First-principles data

According to PBEsol, Bi₃LiNa₂S₆ [C2/m] (remark: doubtful: it includes the strain energy of another functional's geometry) has an energy of mixing from NaBiS2 and LiBiS2 in the R-3m structure of 7.334 meV/atom.